Computed values

We ran r²SCAN+rVV10 on the reaction Si-H + HBr → Si-Br + H2 of one molecule with one Si-H bond in a-Si:H with C_H = 10 at.% (simulation cell: H12Si108) (at one 1.5 Å bond picked for a low product, with the attacked Si bonded to 1 H and 3 Si, and the leaving H to 1 Si, in the product) (remark: a learned potential made the glass) and found that its distance between the attacked Si and the Br of the molecule is 2.28 angstrom.